Relaxed structures from a DFT study of interstitial C near the interface of SiO2 on 4H-SiC(11-20)

They can include metastable forms and reference structures, such as a clean host or a free molecule. Learned potentials proposed many of the starting structures, and made any amorphous part.

A periodic cell (C81H4O57Si106, charge -1, net moment 1 μB), relaxed in r2SCAN:
248
Lattice="10.6618 0 0 0 10.0772 0 0.455 0.5969 26.1351" pbc="T T T"
C 8.066 2.1 0.49
Si 2.765 0.141 0.601
C 2.786 2.065 0.57
C 4.517 7.063 0.642
Si 6.307 7.609 0.64
C 6.379 9.505 0.58
Si 8.079 0.196 0.674
Si 6.292 2.71 0.748
Si 4.537 5.174 0.704
C 10.014 7.209 0.702
C 1.044 9.502 0.707
Si 0.983 2.624 0.756
C 0.899 4.519 0.755
C 6.302 4.581 0.791
Si 9.886 5.339 0.758
Si 1.139 7.656 0.861
Si 5.402 0.135 2.134
Si 8.984 2.716 2.113
Si 0.084 0.156 2.172
C 0.081 2.041 2.24
C 5.424 2.024 2.233
Si 3.66 2.656 2.175
C 3.65 4.538 2.221
C 8.992 4.607 2.237
C 7.233 7.095 2.193
Si 3.679 7.698 2.236
Si 9.011 7.757 2.201
C 3.633 9.603 2.17
C 8.97 9.644 2.177
Si 1.876 5.15 2.271
Si 7.214 5.211 2.287
C 1.944 7.019 2.34
Si 2.749 0.152 3.728
Si 8.072 0.177 3.705
C 2.76 2.046 3.727
C 8.094 2.069 3.686
C 9.88 7.098 3.739
Si 6.334 7.72 3.743
C 0.984 9.594 3.687
C 6.299 9.603 3.692
Si 0.977 2.667 3.782
Si 6.315 2.668 3.765
C 0.985 4.543 3.794
C 6.315 4.559 3.789
Si 4.543 5.187 3.771
Si 9.879 5.197 3.78
C 4.57 7.087 3.757
Si 1.005 7.699 3.81
Si 10.734 0.155 5.211
C 8.956 9.611 5.218
Si 5.396 0.153 5.266
C 0.095 2.048 5.313
C 5.435 2.046 5.301
Si 3.657 2.668 5.29
Si 8.986 2.677 5.263
C 8.983 4.548 5.29
C 3.665 4.555 5.307
Si 1.889 5.187 5.321
Si 7.214 5.197 5.315
C 1.89 7.055 5.322
C 7.213 7.093 5.278
Si 3.645 7.706 5.301
Si 8.985 7.71 5.274
C 3.611 9.6 5.284
Si 8.06 0.174 6.744
C 0.908 9.542 6.675
C 2.778 2.051 6.842
C 8.117 2.07 6.821
Si 6.335 2.685 6.843
Si 4.56 5.208 6.844
Si 9.884 5.171 6.818
C 9.862 7.013 6.76
C 4.56 7.103 6.828
Si 6.341 7.722 6.831
C 6.293 9.615 6.792
Si 2.704 10.229 6.849
Si 1.008 2.67 6.868
C 1.008 4.56 6.862
C 6.334 4.571 6.85
Si 0.939 7.712 6.867
C 10.586 9.303 7.867
C 8.968 9.539 8.156
Si 9.07 7.708 8.306
C 5.461 2.071 8.393
Si 3.682 2.696 8.379
Si 9.009 2.72 8.39
C 3.684 4.585 8.389
C 9.012 4.595 8.382
Si 1.909 5.235 8.396
Si 7.233 5.219 8.382
C 1.91 7.127 8.384
C 7.243 7.09 8.358
Si 3.679 7.739 8.371
C 3.657 9.63 8.393
Si 5.46 10.252 8.368
C 0.155 2.18 8.477
Si 10.741 0.446 9.055
C 2.82 2.1 9.935
C 8.139 2.089 9.93
Si 6.359 2.698 9.939
C 6.365 4.586 9.934
Si 4.593 5.227 9.924
Si 9.923 5.25 9.917
C 4.601 7.123 9.898
C 9.924 7.143 9.909
Si 6.393 7.746 9.89
Si 1.028 7.808 9.908
C 6.418 9.638 9.891
Si 8.27 10.272 9.876
Si 1.058 2.787 10.014
C 1.05 4.646 9.971
Si 2.87 10.283 9.993
C 1.175 9.669 10.236
C 7.295 7.125 11.439
Si 3.73 7.745 11.436
C 5.481 2.087 11.498
Si 3.706 2.711 11.459
Si 9.026 2.718 11.474
C 3.719 4.594 11.477
C 9.052 4.606 11.46
Si 7.272 5.23 11.46
Si 1.957 5.27 11.5
C 1.949 7.152 11.473
Si 9.069 7.757 11.458
C 3.773 9.632 11.503
C 9.049 9.632 11.498
Si 5.526 10.269 11.463
C 10.802 2.127 11.571
Si 10.826 10.298 11.63
C 2.768 2.061 12.941
C 4.676 7.063 12.915
C 8.118 2.068 13.015
C 6.405 4.594 13.029
Si 4.625 5.188 13.014
Si 9.976 5.26 12.976
C 9.982 7.14 13.012
Si 1.104 7.777 13.035
Si 6.414 7.763 12.954
C 6.358 9.652 13.015
Si 8.128 10.244 13.017
Si 2.816 10.256 13.028
Si 6.365 2.71 13.051
Si 1.052 2.763 13.111
C 1.111 4.658 13.075
C 1.047 9.651 13.148
Si 3.885 7.703 14.413
Si 3.602 2.618 14.46
Si 9.004 2.757 14.459
C 9.066 4.636 14.491
Si 7.315 5.324 14.502
C 7.293 7.183 14.507
Si 9.053 7.729 14.536
C 3.765 9.544 14.515
C 9.03 9.585 14.515
C 5.39 2.062 14.585
C 10.751 2.067 14.644
C 3.753 4.524 14.606
Si 2.018 5.356 14.622
C 2.103 7.232 14.561
Si 5.491 10.242 14.6
Si 10.74 10.243 14.616
H 8.512 9.943 15.412
H 2.905 2.111 15.659
O 4.786 7.28 15.752
O 3.081 9.508 15.832
O 5.501 2.722 15.901
O 6.464 5.035 15.872
O 0.985 5.075 15.852
Si 10.039 5.339 15.928
O 9.729 6.949 15.868
O 6.239 9.482 15.863
O 8.454 2.379 15.979
Si 5.016 4.314 15.996
Si 6.324 7.832 15.974
Si 1.81 8.43 15.989
O 0.581 9.494 15.987
O 0.345 2.469 16.059
Si 9.672 2.845 16.971
O 9.607 4.466 17.243
O 4.378 4.64 17.436
O 6.955 7.481 17.436
O 1.701 7.588 17.359
O 9.625 2.094 18.366
Si 7.171 8.117 18.917
Si 4.559 4.26 18.983
Si 1.745 7.766 18.954
O 8.611 8.873 18.973
O 3.321 8.002 19.248
O 5.864 9.052 19.157
O 3.986 2.792 19.253
O 6.126 4.272 19.359
O 0.643 8.892 19.359
O 3.697 10.41 19.607
O 1.405 6.439 19.83
Si 9.3 2.1 19.941
O 3.762 5.288 19.917
Si 4.412 9.012 19.862
Si 9.845 9.194 19.995
O 7.2 7.065 20.139
Si 3.285 1.731 20.217
O 1.694 1.985 20.226
O 7.747 2.402 20.227
O 9.713 0.648 20.466
Si 6.86 3.667 20.671
O 10.157 3.2 20.751
Si 2.47 5.681 20.797
Si 0.986 2.961 21.306
O 7.731 4.844 21.331
O 1.75 4.378 21.406
O 9.715 8.374 21.371
O 4.601 8.647 21.424
Si 7.166 6.33 21.58
O 3.697 1.774 21.776
O 5.768 3.256 21.764
O 3.011 6.606 22.017
O 5.645 6.341 22.147
Si 4.405 7.357 22.382
Si 4.969 2.194 22.66
O 8.096 6.982 22.726
O 1.003 2.271 22.78
Si 8.969 8.336 22.797
O 5.879 0.91 22.95
O 7.969 9.566 23.087
Si 7.169 0.644 23.892
O 8.047 2.013 23.895
O 4.405 7.874 23.905
O 10.113 8.261 23.939
O 4.491 2.866 24.033
O 10.012 3.748 24.018
Si 0.83 3.112 24.152
O 2.193 4.005 24.324
O 7.56 4.546 24.407
Si 8.612 3.288 24.725
Si 3.603 3.648 25.117
O 6.442 10.447 25.34
O 7.413 7.4 25.439
Si 3.935 8.335 25.37
Si 10.273 8.966 25.378
O 4.287 5.077 25.512
Si 7.733 5.777 25.484
O 0.939 9.94 25.476
O 3.844 9.975 25.46
O 9.113 10.099 25.481
O 0.724 2.437 25.621
H 5.979 2.867 25.718
O 9.345 5.631 25.651
O 2.443 7.729 25.674
H 1.884 5.513 26.022

A periodic cell (C81H4O57Si106), relaxed in r2SCAN:
248
Lattice="10.6618 0 0 0 10.0772 0 0.455 0.5969 26.1351" pbc="T T T"
C 8.109 2.096 0.501
Si 2.818 0.135 0.583
C 2.831 2.058 0.566
C 4.563 7.057 0.638
Si 6.353 7.605 0.64
C 6.432 9.501 0.586
Si 8.129 0.193 0.687
Si 1.026 2.616 0.748
Si 6.337 2.707 0.749
Si 4.579 5.169 0.7
C 10.059 7.204 0.712
C 1.095 9.491 0.689
C 0.939 4.51 0.754
C 6.344 4.578 0.795
Si 9.928 5.335 0.762
Si 1.186 7.647 0.855
Si 0.137 0.148 2.146
Si 5.465 0.132 2.134
Si 9.027 2.713 2.116
C 0.124 2.03 2.236
C 5.469 2.021 2.24
Si 3.704 2.649 2.165
C 3.691 4.531 2.22
C 9.033 4.604 2.248
C 7.28 7.091 2.199
Si 3.728 7.689 2.225
Si 9.057 7.753 2.209
C 3.693 9.595 2.155
C 9.026 9.641 2.202
Si 1.917 5.14 2.265
Si 7.256 5.208 2.288
C 1.991 7.009 2.338
Si 2.82 0.147 3.699
Si 8.145 0.181 3.737
C 2.8 2.039 3.722
C 8.139 2.073 3.703
Si 6.387 7.716 3.743
C 1.047 9.581 3.657
C 6.384 9.6 3.695
Si 1.016 2.66 3.769
Si 6.357 2.67 3.766
C 1.016 4.527 3.789
C 6.356 4.559 3.796
Si 4.583 5.18 3.764
Si 9.913 5.194 3.789
C 4.622 7.078 3.751
C 9.921 7.099 3.762
Si 1.052 7.68 3.803
Si 0.149 0.181 5.152
Si 5.5 0.153 5.25
C 3.746 9.59 5.226
C 0.123 2.048 5.312
C 5.473 2.046 5.303
Si 3.693 2.668 5.275
Si 9.01 2.688 5.279
C 3.701 4.542 5.304
C 9.014 4.565 5.314
Si 1.922 5.147 5.31
Si 7.24 5.204 5.324
C 1.942 6.997 5.302
C 7.252 7.103 5.297
Si 3.696 7.688 5.283
Si 9.03 7.72 5.299
C 9.036 9.623 5.3
C 1.248 9.481 6.413
Si 2.895 0.189 6.744
Si 8.122 0.196 6.85
C 2.794 2.059 6.831
C 8.124 2.085 6.842
Si 4.572 5.202 6.847
Si 9.895 5.199 6.847
C 4.581 7.1 6.833
C 9.889 7.079 6.826
Si 1.029 7.661 6.841
Si 6.356 7.732 6.834
C 6.347 9.622 6.826
Si 1.001 2.658 6.874
Si 6.341 2.693 6.851
C 1.014 4.55 6.868
C 6.348 4.582 6.862
C 0.579 9.345 7.606
C 5.449 2.074 8.397
Si 3.671 2.696 8.38
Si 8.968 2.745 8.408
C 3.684 4.575 8.391
C 8.996 4.616 8.399
Si 1.912 5.205 8.406
Si 7.224 5.239 8.397
C 1.931 7.085 8.402
C 7.237 7.13 8.383
Si 3.68 7.727 8.365
Si 9.03 7.758 8.38
C 3.641 9.628 8.361
Si 5.436 10.257 8.379
C 10.743 2.149 8.472
C 8.881 9.657 8.458
Si 10.571 0.339 8.773
C 2.764 2.093 9.916
C 6.337 4.604 9.942
Si 4.561 5.227 9.933
Si 9.897 5.248 9.931
C 4.568 7.121 9.907
C 9.905 7.144 9.926
Si 6.341 7.748 9.92
Si 1.011 7.766 9.922
Si 2.759 10.282 9.938
C 8.085 2.1 9.955
Si 6.312 2.717 9.953
Si 0.995 2.752 10
C 1.014 4.622 9.966
C 6.276 9.638 9.951
Si 8.026 10.282 9.983
C 0.989 9.668 10.103
Si 3.676 7.743 11.439
C 5.415 2.097 11.501
Si 3.641 2.713 11.455
Si 8.973 2.731 11.493
C 3.672 4.594 11.476
C 9.013 4.618 11.47
Si 7.233 5.24 11.475
Si 1.909 5.255 11.5
C 1.901 7.144 11.476
C 7.256 7.137 11.453
Si 9.027 7.771 11.473
C 3.64 9.634 11.478
C 8.968 9.661 11.5
Si 5.396 10.281 11.487
C 10.744 2.122 11.559
Si 10.75 10.299 11.6
C 2.708 2.068 12.937
C 4.622 7.07 12.915
C 8.056 2.083 13.026
C 6.354 4.604 13.034
Si 4.573 5.192 13.02
Si 9.926 5.268 12.99
C 9.927 7.151 13.022
Si 1.048 7.777 13.038
Si 6.357 7.771 12.967
C 6.272 9.662 13.016
Si 2.734 10.264 13.023
Si 8.05 10.262 13.034
Si 6.302 2.721 13.06
Si 0.993 2.765 13.105
C 1.058 4.66 13.074
C 0.97 9.653 13.106
Si 3.83 7.711 14.417
Si 3.541 2.627 14.462
Si 8.947 2.767 14.474
C 9.012 4.646 14.5
Si 7.261 5.333 14.513
C 7.236 7.192 14.514
C 3.694 9.552 14.508
C 8.957 9.593 14.517
C 5.329 2.07 14.589
C 10.694 2.072 14.632
C 3.7 4.531 14.609
Si 1.967 5.36 14.625
C 2.048 7.237 14.556
Si 8.994 7.736 14.551
Si 10.668 10.249 14.595
Si 5.419 10.251 14.611
H 8.453 9.952 15.422
H 2.84 2.116 15.656
O 4.731 7.289 15.753
O 3.018 9.515 15.825
O 5.443 2.725 15.902
O 6.41 5.038 15.876
O 0.933 5.085 15.852
Si 9.988 5.346 15.941
O 9.675 6.957 15.875
O 0.52 9.488 15.949
O 6.171 9.492 15.865
O 8.416 2.38 15.995
O 0.307 2.473 16.038
Si 4.962 4.318 16.009
Si 6.269 7.843 15.987
Si 1.753 8.431 15.99
Si 9.646 2.843 16.978
O 9.567 4.464 17.249
O 4.332 4.643 17.448
O 6.923 7.495 17.433
O 1.657 7.595 17.359
O 9.645 2.085 18.367
Si 7.161 8.127 18.919
Si 4.544 4.258 18.994
Si 1.735 7.771 18.959
O 8.609 8.87 18.965
O 3.32 7.994 19.221
O 5.856 9.066 19.155
O 4.009 2.775 19.256
O 6.114 4.297 19.352
O 0.641 8.904 19.361
O 3.667 10.399 19.61
O 1.396 6.45 19.84
Si 9.296 2.096 19.94
O 3.736 5.27 19.933
Si 4.4 9.008 19.854
Si 9.838 9.192 19.996
O 7.195 7.075 20.138
Si 3.289 1.727 20.224
O 1.703 2.007 20.228
O 7.742 2.414 20.188
O 9.694 0.642 20.471
Si 6.862 3.677 20.65
O 10.148 3.189 20.763
Si 2.452 5.684 20.813
Si 0.981 2.964 21.313
O 7.741 4.847 21.313
O 1.719 4.394 21.431
O 9.717 8.366 21.37
O 4.595 8.636 21.414
Si 7.171 6.33 21.574
O 3.715 1.764 21.78
O 5.785 3.252 21.753
O 3.008 6.606 22.028
O 5.648 6.327 22.134
Si 4.412 7.347 22.373
Si 4.994 2.188 22.652
O 8.097 6.978 22.728
O 1.022 2.261 22.781
Si 8.983 8.324 22.801
O 5.908 0.908 22.953
O 7.998 9.561 23.109
Si 7.196 0.646 23.894
O 8.084 2.008 23.904
O 4.443 7.861 23.898
O 10.131 8.243 23.943
O 4.532 2.861 24.032
O 10.051 3.749 24.032
Si 0.866 3.103 24.151
O 2.229 3.995 24.328
O 7.598 4.54 24.415
Si 8.651 3.283 24.726
Si 3.643 3.644 25.11
O 7.46 7.398 25.445
Si 3.979 8.325 25.36
Si 10.317 8.954 25.373
O 3.891 9.965 25.448
O 6.487 10.451 25.354
O 4.327 5.072 25.512
Si 7.775 5.774 25.485
O 0.998 9.915 25.459
O 9.177 10.101 25.505
O 0.765 2.422 25.622
H 6.02 2.862 25.723
O 9.385 5.627 25.661
O 2.491 7.712 25.676
H 1.919 5.506 26.019

A periodic cell (C81H4O57Si106, charge +1, net moment 1 μB), relaxed in r2SCAN:
248
Lattice="10.6618 0 0 0 10.0772 0 0.455 0.5969 26.1351" pbc="T T T"
C 8.099 2.111 0.492
Si 2.799 0.156 0.578
C 2.823 2.078 0.562
C 4.548 7.076 0.639
Si 6.337 7.622 0.631
C 6.412 9.517 0.576
Si 8.108 0.21 0.668
Si 1.019 2.636 0.728
Si 6.328 2.724 0.736
C 0.928 4.529 0.744
Si 4.57 5.187 0.688
Si 9.916 5.351 0.749
C 10.043 7.221 0.706
C 1.074 9.509 0.661
C 6.334 4.595 0.786
Si 1.17 7.664 0.835
Si 0.113 0.172 2.099
Si 5.437 0.151 2.12
Si 9.017 2.728 2.098
C 5.462 2.039 2.234
C 0.118 2.052 2.223
Si 3.699 2.671 2.154
C 3.683 4.554 2.216
C 9.022 4.619 2.24
Si 1.909 5.156 2.247
C 7.26 7.109 2.199
Si 3.71 7.714 2.218
Si 9.036 7.769 2.195
C 3.667 9.618 2.164
C 9 9.657 2.189
Si 7.244 5.224 2.276
C 1.976 7.024 2.325
C 1.032 9.596 3.603
Si 2.799 0.181 3.708
Si 8.088 0.194 3.702
C 2.802 2.069 3.726
C 8.133 2.082 3.694
Si 6.362 7.73 3.737
C 6.331 9.614 3.694
Si 1.017 2.673 3.755
Si 6.353 2.686 3.754
C 1.01 4.548 3.786
C 6.343 4.576 3.789
Si 4.574 5.214 3.752
Si 9.902 5.201 3.779
C 4.592 7.115 3.759
C 9.904 7.108 3.759
Si 1.027 7.7 3.76
Si 10.701 0.164 5.018
C 8.96 9.611 5.248
Si 5.477 0.175 5.267
C 0.141 2.021 5.3
C 5.482 2.067 5.303
Si 3.719 2.721 5.261
Si 9.014 2.677 5.27
C 3.701 4.592 5.296
C 9.008 4.555 5.305
Si 1.917 5.16 5.301
Si 7.23 5.202 5.317
C 1.92 7.052 5.291
C 7.227 7.1 5.291
Si 3.688 7.729 5.304
Si 8.991 7.708 5.286
C 3.667 9.635 5.3
C 0.759 9.24 6.371
Si 8.153 0.184 6.837
C 8.143 2.072 6.84
C 2.87 2.167 6.833
Si 4.579 5.222 6.85
C 9.823 7.02 6.845
C 4.576 7.118 6.839
Si 0.941 7.466 6.809
Si 6.358 7.736 6.84
C 6.368 9.627 6.833
Si 3.011 0.33 6.888
Si 1.034 2.654 6.868
Si 6.36 2.695 6.854
C 1.013 4.561 6.862
C 6.352 4.585 6.864
Si 9.866 5.147 6.858
C 1.272 10.002 7.311
C 5.483 2.082 8.409
Si 3.715 2.738 8.406
Si 8.998 2.705 8.411
C 3.697 4.613 8.405
C 9.006 4.575 8.413
Si 1.912 5.205 8.418
Si 7.236 5.221 8.406
C 1.889 7.127 8.384
C 7.239 7.119 8.389
Si 3.689 7.743 8.373
Si 9.019 7.721 8.403
C 3.738 9.638 8.423
C 9.048 9.623 8.397
Si 5.514 10.263 8.41
C 10.783 2.119 8.461
Si 10.76 0.262 8.668
C 2.8 2.085 9.92
Si 9.912 5.219 9.945
C 4.579 7.125 9.911
C 9.917 7.115 9.938
Si 6.363 7.74 9.934
C 6.368 9.629 9.95
C 8.128 2.072 9.952
Si 1.029 2.727 10.004
Si 6.354 2.706 9.966
C 1.034 4.605 9.967
C 6.36 4.595 9.951
Si 4.585 5.232 9.952
Si 1.023 7.741 9.965
Si 2.814 10.27 9.973
Si 8.133 10.255 9.961
C 1.032 9.633 10.08
C 5.454 2.084 11.506
Si 3.679 2.701 11.469
Si 9.01 2.707 11.498
C 3.701 4.583 11.483
C 9.037 4.595 11.478
Si 1.936 5.232 11.512
Si 7.259 5.224 11.49
C 1.932 7.123 11.484
C 7.278 7.121 11.461
Si 3.707 7.734 11.457
Si 9.05 7.749 11.491
C 3.694 9.624 11.496
C 9.018 9.637 11.498
Si 5.458 10.27 11.495
C 10.783 2.1 11.556
Si 10.791 10.277 11.59
C 2.744 2.054 12.944
C 4.651 7.055 12.924
C 8.092 2.064 13.025
C 6.383 4.588 13.043
Si 4.602 5.177 13.036
Si 9.954 5.248 13.002
C 9.956 7.131 13.029
Si 6.387 7.755 12.983
C 6.314 9.647 13.023
Si 8.09 10.244 13.035
Si 2.776 10.252 13.04
Si 1.028 2.747 13.112
Si 6.339 2.706 13.072
C 1.086 4.642 13.079
Si 1.077 7.76 13.053
C 1.011 9.636 13.096
Si 3.859 7.696 14.43
Si 3.576 2.612 14.474
Si 8.98 2.749 14.478
C 9.041 4.628 14.507
Si 7.291 5.316 14.526
C 7.266 7.175 14.524
C 3.729 9.538 14.521
C 8.995 9.575 14.514
C 5.364 2.055 14.598
C 10.727 2.055 14.634
C 3.729 4.515 14.616
Si 1.997 5.343 14.637
C 2.078 7.221 14.562
Si 9.024 7.718 14.564
Si 5.456 10.237 14.623
Si 10.704 10.235 14.592
H 8.492 9.942 15.418
H 2.869 2.095 15.661
O 4.761 7.27 15.758
O 3.058 9.492 15.84
O 5.468 2.71 15.911
O 6.438 5.02 15.885
O 0.962 5.065 15.857
O 9.706 6.937 15.882
O 0.559 9.477 15.942
O 6.207 9.475 15.87
O 8.443 2.357 15.991
O 0.333 2.453 16.039
Si 4.988 4.304 16.024
Si 10.017 5.326 15.953
Si 6.297 7.826 16.002
Si 1.786 8.416 16.003
Si 9.67 2.818 16.983
O 9.593 4.439 17.254
O 6.942 7.477 17.447
O 1.671 7.581 17.366
O 4.343 4.635 17.451
O 9.657 2.058 18.368
Si 7.162 8.129 18.929
Si 4.549 4.246 19.001
Si 1.739 7.763 18.969
O 8.608 8.876 18.966
O 5.851 9.065 19.145
O 4.048 2.746 19.242
O 3.325 7.976 19.232
O 6.119 4.312 19.359
O 0.642 8.898 19.359
O 3.642 10.381 19.623
O 1.391 6.444 19.847
Si 9.298 2.086 19.941
O 3.716 5.233 19.941
Si 4.4 9.002 19.855
Si 9.84 9.189 19.996
Si 3.292 1.727 20.214
O 1.712 2.039 20.21
O 7.744 2.413 20.179
O 7.192 7.087 20.155
O 9.7 0.637 20.484
Si 6.871 3.68 20.648
O 10.145 3.187 20.758
Si 2.444 5.679 20.822
Si 0.979 2.972 21.307
O 7.749 4.848 21.317
O 9.71 8.355 21.365
O 4.611 8.632 21.414
O 1.698 4.406 21.46
Si 7.168 6.325 21.581
O 3.708 1.779 21.774
O 5.795 3.254 21.754
O 3.011 6.607 22.029
O 5.646 6.317 22.146
Si 4.415 7.345 22.371
Si 4.989 2.196 22.642
O 8.087 6.976 22.743
O 1.016 2.258 22.775
Si 8.973 8.323 22.792
O 5.893 0.909 22.947
O 7.993 9.563 23.107
Si 7.184 0.649 23.879
O 8.07 2.013 23.9
O 4.443 7.87 23.898
O 10.12 8.243 23.938
O 4.529 2.87 24.028
O 10.043 3.758 24.024
Si 0.857 3.108 24.136
O 2.217 4.004 24.327
O 7.585 4.55 24.409
Si 8.64 3.293 24.706
Si 3.637 3.658 25.094
O 6.472 10.46 25.344
O 7.448 7.414 25.444
Si 3.97 8.34 25.35
Si 10.303 8.966 25.355
O 0.991 9.919 25.432
O 4.316 5.087 25.508
Si 7.765 5.79 25.468
O 3.883 9.98 25.456
O 9.168 10.115 25.498
O 0.756 2.433 25.614
H 6.007 2.871 25.717
O 9.373 5.643 25.652
O 2.482 7.724 25.669
H 1.908 5.525 26.009

A periodic cell (C81H4O57Si106, charge +1, net moment 1 μB), relaxed in r2SCAN:
248
Lattice="10.6618 0 0 0 10.0772 0 0.455 0.5969 26.1351" pbc="T T T"
C 8.099 2.111 0.492
Si 2.799 0.157 0.578
C 2.823 2.078 0.562
C 4.548 7.076 0.639
Si 6.337 7.623 0.631
C 6.412 9.518 0.577
Si 8.108 0.211 0.669
Si 1.019 2.637 0.728
Si 6.328 2.725 0.736
C 0.928 4.529 0.745
Si 4.569 5.188 0.689
Si 9.916 5.352 0.749
C 10.044 7.222 0.707
C 1.074 9.51 0.661
C 6.334 4.596 0.786
Si 1.17 7.665 0.836
Si 0.113 0.173 2.099
Si 5.437 0.151 2.12
Si 9.017 2.728 2.098
C 5.462 2.039 2.234
C 0.117 2.053 2.223
Si 3.699 2.672 2.155
C 3.683 4.554 2.216
C 9.022 4.619 2.24
Si 1.909 5.156 2.248
C 7.26 7.109 2.199
Si 3.71 7.715 2.219
Si 9.036 7.769 2.195
C 3.667 9.619 2.165
C 9 9.657 2.189
Si 7.244 5.224 2.276
C 1.976 7.024 2.325
C 1.032 9.596 3.603
Si 2.799 0.181 3.709
Si 8.088 0.194 3.702
C 2.802 2.069 3.726
C 8.133 2.082 3.694
Si 6.362 7.73 3.738
C 6.331 9.614 3.695
Si 1.017 2.674 3.755
Si 6.353 2.687 3.754
C 1.01 4.548 3.786
C 6.343 4.576 3.789
Si 4.574 5.214 3.752
Si 9.902 5.201 3.779
C 4.592 7.115 3.759
C 9.904 7.108 3.76
Si 1.027 7.701 3.76
Si 10.701 0.164 5.019
C 8.96 9.611 5.248
Si 5.477 0.175 5.267
C 0.141 2.021 5.3
C 5.482 2.067 5.303
Si 3.719 2.721 5.261
Si 9.014 2.677 5.271
C 3.701 4.592 5.296
C 9.008 4.555 5.305
Si 1.917 5.16 5.302
Si 7.229 5.202 5.317
C 1.92 7.052 5.291
C 7.227 7.1 5.291
Si 3.688 7.729 5.304
Si 8.991 7.708 5.286
C 3.667 9.635 5.3
C 0.758 9.239 6.371
Si 8.153 0.184 6.837
C 8.143 2.072 6.84
C 2.87 2.167 6.833
C 9.822 7.019 6.845
C 4.576 7.118 6.839
Si 0.941 7.466 6.809
Si 6.358 7.736 6.84
C 6.368 9.627 6.833
Si 3.011 0.33 6.888
Si 1.034 2.654 6.868
Si 6.36 2.696 6.854
C 1.013 4.561 6.863
C 6.352 4.585 6.864
Si 9.866 5.147 6.858
Si 4.578 5.222 6.85
C 1.272 10.002 7.311
C 5.483 2.082 8.409
Si 3.715 2.738 8.407
Si 8.998 2.705 8.411
C 3.697 4.613 8.405
C 9.006 4.575 8.413
Si 1.912 5.205 8.418
Si 7.236 5.22 8.406
C 1.889 7.127 8.384
C 7.239 7.119 8.389
Si 3.689 7.743 8.374
Si 9.019 7.72 8.403
C 3.738 9.638 8.424
C 9.048 9.623 8.397
Si 5.514 10.263 8.411
C 10.783 2.119 8.46
Si 10.76 0.262 8.667
C 2.8 2.085 9.92
Si 9.912 5.218 9.945
C 4.579 7.125 9.911
C 9.917 7.115 9.938
Si 6.363 7.74 9.934
C 8.128 2.072 9.952
Si 1.029 2.727 10.003
Si 6.354 2.706 9.966
C 1.034 4.604 9.967
C 6.36 4.595 9.951
Si 4.585 5.232 9.952
Si 1.023 7.741 9.965
C 6.368 9.628 9.95
Si 2.814 10.27 9.973
Si 8.133 10.255 9.961
C 1.032 9.633 10.08
C 5.454 2.084 11.506
Si 3.679 2.701 11.469
Si 9.01 2.707 11.498
C 3.701 4.582 11.483
C 9.037 4.594 11.478
Si 1.936 5.232 11.512
Si 7.259 5.224 11.49
C 1.932 7.123 11.484
C 7.278 7.121 11.461
Si 3.707 7.734 11.458
Si 9.05 7.748 11.491
C 3.694 9.623 11.496
C 9.018 9.637 11.498
Si 5.458 10.27 11.495
C 10.783 2.1 11.556
Si 10.791 10.276 11.59
C 2.744 2.054 12.944
C 4.651 7.054 12.924
C 8.093 2.064 13.025
C 6.383 4.588 13.043
Si 4.602 5.177 13.036
Si 9.954 5.248 13.002
C 9.956 7.131 13.029
Si 6.387 7.755 12.983
C 6.314 9.646 13.024
Si 8.09 10.244 13.035
Si 2.776 10.252 13.04
Si 1.028 2.747 13.111
Si 6.339 2.706 13.072
C 1.086 4.641 13.079
Si 1.077 7.76 13.053
C 1.011 9.636 13.096
Si 3.859 7.696 14.43
Si 3.576 2.611 14.474
Si 8.98 2.749 14.478
C 9.041 4.627 14.507
Si 7.291 5.316 14.526
C 7.266 7.175 14.524
C 3.729 9.537 14.522
C 8.995 9.574 14.514
C 5.364 2.055 14.598
C 10.727 2.055 14.633
C 3.729 4.515 14.616
Si 1.997 5.343 14.637
C 2.078 7.221 14.563
Si 9.024 7.718 14.564
Si 5.456 10.236 14.623
Si 10.704 10.234 14.591
H 8.492 9.941 15.418
H 2.87 2.094 15.661
O 4.761 7.27 15.758
O 3.058 9.491 15.84
O 5.468 2.71 15.911
O 6.438 5.02 15.885
O 0.962 5.064 15.857
O 9.706 6.937 15.882
O 0.559 9.477 15.941
O 6.207 9.474 15.871
O 8.444 2.357 15.991
O 0.334 2.453 16.038
Si 4.988 4.304 16.023
Si 10.018 5.326 15.953
Si 6.297 7.825 16.002
Si 1.785 8.415 16.004
Si 9.671 2.817 16.983
O 9.593 4.439 17.254
O 6.942 7.475 17.447
O 1.668 7.581 17.367
O 4.342 4.635 17.45
O 9.66 2.056 18.368
Si 7.163 8.127 18.929
Si 4.548 4.251 19.001
Si 1.736 7.766 18.969
O 8.608 8.876 18.966
O 5.851 9.062 19.144
O 4.042 2.755 19.249
O 3.322 7.982 19.23
O 6.118 4.314 19.358
O 0.64 8.901 19.359
O 3.65 10.387 19.621
O 1.389 6.448 19.849
Si 9.299 2.087 19.94
O 3.719 5.246 19.938
Si 4.4 9.004 19.855
Si 9.838 9.191 19.997
Si 3.292 1.728 20.217
O 1.709 2.032 20.212
O 7.744 2.416 20.175
O 7.193 7.085 20.155
O 9.696 0.638 20.485
Si 6.87 3.68 20.646
O 10.146 3.188 20.757
Si 2.445 5.681 20.822
Si 0.979 2.971 21.305
O 7.747 4.847 21.319
O 9.709 8.356 21.366
O 4.609 8.633 21.413
O 1.704 4.403 21.454
Si 7.168 6.325 21.582
O 5.792 3.252 21.75
O 3.705 1.777 21.777
O 3.01 6.607 22.031
O 5.646 6.318 22.147
Si 4.415 7.346 22.372
Si 4.988 2.196 22.642
O 8.088 6.976 22.743
O 1.014 2.26 22.775
Si 8.973 8.323 22.792
O 5.893 0.91 22.948
O 7.992 9.563 23.107
Si 7.184 0.65 23.88
O 8.071 2.013 23.9
O 4.443 7.872 23.898
O 10.12 8.243 23.938
O 4.53 2.873 24.027
O 10.042 3.759 24.025
Si 0.857 3.109 24.136
O 2.218 4.005 24.327
O 7.585 4.55 24.409
Si 8.639 3.293 24.707
Si 3.638 3.659 25.094
O 6.472 10.461 25.345
O 7.447 7.415 25.445
Si 3.97 8.341 25.351
Si 10.303 8.967 25.355
O 0.991 9.92 25.433
O 4.315 5.088 25.509
Si 7.764 5.79 25.469
O 3.883 9.98 25.456
O 9.168 10.115 25.499
O 0.756 2.433 25.614
H 6.007 2.872 25.717
O 9.373 5.643 25.652
O 2.482 7.725 25.67
H 1.908 5.525 26.009
